DFT results

[r2SCAN with half a core hole] amorphous In-Ga-Zn-O (In:Ga:Zn = 3:1:1), random O atom, no defects (remark: such values missed their lab check; a learned potential made the glass): site-averaged O K-edge XANES centroid for O coordinated by 3 In (9 sites, range 528–548 eV, broadening 1 eV, aligned to the experimental ZnO peak) = 538.38 eV, centroid of the O K-edge X-ray absorption spectrum from 528 to 548 eV, broadened by 1 eV, aligned to the experimental peak of ZnO and averaged over the 9 O sites coordinated by 3 In and 1 Ga = 538.70 eV, centroid of the O K-edge X-ray absorption spectrum from 528 to 548 eV, broadened by 1 eV, aligned to the experimental peak of ZnO and averaged over the 5 O sites coordinated by 3 In and 1 Zn = 538.40 eV, site-averaged O K-edge XANES centroid for O coordinated by 4 In (6 sites, range 528–548 eV, broadening 1 eV, aligned to the experimental ZnO peak) = 538.31 eV
[r2SCAN with half a core hole] amorphous In-Ga-Zn-O (In:Ga:Zn = 1:4:1), random O atom, no defects (remark: such values missed their lab check; a learned potential made the glass): O K-edge XAS centroid (528–548 eV, 1 eV broadening, calibrated to the measured ZnO peak, averaged over the 3 O sites bonded to 1 In, 2 Ga and 1 Zn) = 538.98 eV, O K-edge XAS centroid (528–548 eV, 1 eV broadening, calibrated to the measured ZnO peak, averaged over the 4 O sites bonded to 1 In, 1 Ga and 1 Zn) = 539.00 eV
[r2SCAN with half a core hole] amorphous In-Ga-Zn-O (In:Ga:Zn = 1:1:4), O atom (of those within 4 Å) whose 1s level changes most at an O vacancy (charge 0) (remark: such values missed their lab check; a learned potential made the glass; some sites may ionize in a larger cell; some sites include a lasting rearrangement of the glass): centroid of the O K-edge X-ray absorption spectrum from 528 to 548 eV, broadened by 1 eV, aligned to the experimental peak of ZnO and averaged over the 5 O sites coordinated by 1 Ga and 3 Zn = 538.84 eV, centroid of the O K-edge X-ray absorption spectrum from 528 to 548 eV, broadened by 1 eV, aligned to the experimental peak of ZnO and averaged over the 3 O sites coordinated by 2 In and 2 Zn = 538.58 eV, O K-edge XAS centroid (528–548 eV, 1 eV broadening, calibrated to the measured ZnO peak, averaged over the 3 O sites bonded to 1 In, 1 Ga and 2 Zn) = 538.82 eV, site-averaged O K-edge XANES centroid for O coordinated by 4 Zn (5 sites, range 528–548 eV, broadening 1 eV, aligned to the experimental ZnO peak) = 538.66 eV, avg. O K-edge XAS ΔE_onset (25 sites, ref. same atom without defect) = -0.33 eV, lowest value over 25 sites of the oxygen K-edge X-ray absorption onset shift, referenced to the same atom without the defect = -0.96 eV
[r2SCAN with a full core hole] a-Ga-Zn-O (cation ratio Ga:Zn = 1:2), O atom (of those within 4 Å) whose 1s level changes most at an O vacancy (charge +2) (remark: such values missed their lab check; a learned potential made the glass; most sites include a lasting rearrangement of the glass): centroid of the O K-edge X-ray absorption spectrum from 528 to 548 eV, broadened by 1 eV, aligned to the experimental peak of ZnO and averaged over the 5 O sites coordinated by 2 Ga and 1 Zn = 538.72 eV, centroid of the O K-edge X-ray absorption spectrum from 528 to 548 eV, broadened by 1 eV, aligned to the experimental peak of ZnO and averaged over the 4 O sites coordinated by 2 Ga and 2 Zn = 538.67 eV, centroid of the O K-edge X-ray absorption spectrum from 528 to 548 eV, broadened by 1 eV, aligned to the experimental peak of ZnO and averaged over the 6 O sites coordinated by 1 Ga and 2 Zn = 538.57 eV, centroid of the O K-edge X-ray absorption spectrum from 528 to 548 eV, broadened by 1 eV, aligned to the experimental peak of ZnO and averaged over the 10 O sites coordinated by 1 Ga and 3 Zn = 538.52 eV, avg. O K-edge XAS ΔE_onset (31 sites, ref. same atom without defect) = -0.08 eV, lowest value over 31 sites of the oxygen K-edge X-ray absorption onset shift, referenced to the same atom without the defect = -1.30 eV
[LAK with a full core hole on r2SCAN geometries] a-In-Zn-O (cation ratio In:Zn = 1:5), hydroxyl's O at interstitial H (charge +1) (remark: such values missed their lab check; a learned potential made the glass; some sites include a lasting rearrangement of the glass): O K-edge NEXAFS centroid position (528 to 548 eV, broadened by 1 eV, energy axis calibrated on the experimental ZnO peak, mean of 27 absorbing sites) = 539.49 eV, lowest O K-edge XAS centroid among 27 sites (528–548 eV window, 1 eV broadening, aligned to the experimental peak of ZnO) = 538.76 eV, O K-edge absorption centroid (528–548 eV, 1 eV broadening, calibrated to the measured ZnO peak, maximum over 27 sites) = 540.05 eV, dispersion (1 s.d.) of oxygen K-edge X-ray absorption centroids across 27 sites = 0.27 eV, centroid of the O K-edge X-ray absorption spectrum from 528 to 548 eV, broadened by 1 eV, aligned to the experimental peak of ZnO and averaged over the 6 O sites coordinated by 1 In and 2 Zn = 539.49 eV, site-averaged O K-edge XANES centroid for O coordinated by 3 Zn (19 sites, range 528–548 eV, broadening 1 eV, aligned to the experimental ZnO peak) = 539.49 eV